Computed values

(010) Y₆GaTe₅ surface (C2/m, no. 12), 19.2 Å film / DFT-PBEsol / specific surface energy: 0.7 J/m2
(112̄0) HgGa₄As₄S surface (R3m, no. 160), 6.0 Å film / DFT-HSE06 / specific surface energy: 0.6 J/m2
(100) CdZn₂O₃ surface (I4̄m2, no. 119), 9.9 Å film / r2SCAN+D4 / specific surface energy: 1.2 J/m2
(100) Ga₂AlN₂P surface (Imm2, no. 44), 5.1 Å film / GAM (remark: doubtful: it includes the strain energy of another functional's geometry) / specific surface energy: 1.0 J/m2
PdAu2Sn4 (C2/m), (110) surface, 11.7 Å film / DFT-r2SCAN / specific surface energy: 0.8 J/m2
Au4Si (I-42m), (110) surface, 15.9 Å film / PET-MAD-S 1.6 (machine-learned potential) / specific surface energy: 0.9 J/m2
(101̄0) Hf₂ZrC₂N surface (P3̄m1, no. 164), 8.4 Å film / DFT-PBEsol / specific surface energy: 4.1 J/m2
Sr2CuO2Br (R-3m), (11-20) surface, 4.0 Å film / PET-OMat-S (machine-learned potential) / specific surface energy: 0.5 J/m2
(010) YZr₅N₆ surface (C2/m, no. 12), 4.9 Å film / MS-PBEl (remark: doubtful: it includes the strain energy of another functional's geometry) / specific surface energy: 2.9 J/m2
(110) RhPt₄ surface (I4/m, no. 87), 13.1 Å film / SevenNet-l3i5 (machine-learned potential) / specific surface energy: 1.4 J/m2
(100) lead metastannate surface (C2/m, no. 12), 12.5 Å film / DFT (LDA) (remark: doubtful: it includes the strain energy of another functional's geometry) / specific surface energy: 0.5 J/m2
GaAl2BP4 (P3m1), (11-20) surface, 3.7 Å film / DFT-PBEsol / specific surface energy: 0.6 J/m2
Zr5Al3 (I4/mcm), (101) surface, 9.6 Å film / DFT-r2SCAN / specific surface energy: 1.8 J/m2
(112̄0) SrHOI surface (P6₃mc, no. 186), 6.3 Å film / DFT-PBEsol / specific surface energy: 0.3 J/m2
(110) Ta₂Nb₂Ru surface (I4/mmm, no. 139), 9.0 Å film / DFT-PBEsol / specific surface energy: 2.7 J/m2
(110) BaSr₃Cu₂ surface (C2/m, no. 12), 12.5 Å film / DFT-HSE06 (remark: doubtful: it includes the strain energy of another functional's geometry) / specific surface energy: 0.5 J/m2
(100) Cs₂Tl₃Cl₅ surface (C2/m, no. 12), 20.0 Å film / DFT-r2SCAN / specific surface energy: 0.2 J/m2
Pt5Ni4 (I4/mmm), (110) surface, 5.7 Å film / DFT-r2SCAN / specific surface energy: 2.0 J/m2
(100) Hf₂Nb₃TiC₆ surface (C2/m, no. 12), 4.8 Å film / DFT-PBEsol / specific surface energy: 3.8 J/m2
(010) Ge₅Si₃C₂ surface (Imm2, no. 44), 5.4 Å film / DFT-HSE06 (remark: doubtful: it includes the strain energy of another functional's geometry) / specific surface energy: 1.0 J/m2
(110) bismuth niobate surface (Cmc2₁, no. 36), 7.6 Å film / MS2 (remark: doubtful: it includes the strain energy of another functional's geometry) / specific surface energy: 0.5 J/m2
(100) U₂Ir₂Sn surface (P4/mbm, no. 127), 11.4 Å film / DFT (LDA) (remark: doubtful: it includes the strain energy of another functional's geometry) / specific surface energy: 2.1 J/m2
(010) Zr₂CoNi surface (P2₁/m, no. 11), 8.0 Å film / vdW-DF3-opt1 (remark: doubtful: it includes the strain energy of another functional's geometry) / specific surface energy: 2.2 J/m2
(101̄0) Sc₂Au₃In surface (P3̄m1, no. 164), 12.3 Å film / DFT-PBEsol / specific surface energy: 1.3 J/m2
(010) TiAu₉ surface (C2/m, no. 12), 4.0 Å film / EAM (force field) / specific surface energy: 1.2 J/m2
(100) Y₂Pt₂Sn surface (P4/mbm, no. 127), 3.8 Å film / DFT-PBEsol / specific surface energy: 1.5 J/m2
(001) LaZrTe₃ surface (C2/m, no. 12), 9.4 Å film / N12 (remark: doubtful: it includes the strain energy of another functional's geometry) / specific surface energy: 0.3 J/m2
(110) PtCu₂Al surface (F4̄3m, no. 216), 4.2 Å film / WC (remark: doubtful: it includes the strain energy of another functional's geometry) / specific surface energy: 1.8 J/m2
(010) BeCdSe₂ surface (Pmc2₁, no. 26), 7.0 Å film / DFT-r2SCAN / specific surface energy: 0.4 J/m2
In4GaTe4Se (Imm2), (100) surface, 6.4 Å film / DFT-HSE06 (remark: doubtful: it includes the strain energy of another functional's geometry) / specific surface energy: 0.3 J/m2
Mo3CrC4 (Imm2), (100) surface, 4.3 Å film / MACE-MPA-0 (machine-learned potential) / specific surface energy: 2.9 J/m2
(110) Pt₅Al surface (C2/m, no. 12), 10.9 Å film / HISS (remark: doubtful: it includes the strain energy of another functional's geometry) / specific surface energy: 2.0 J/m2